| formula | space group | functional | ΔEf [eV atom⁻¹] |
|---|---|---|---|
| CdHgO2 | R-3m | r2SCAN | -0.84 |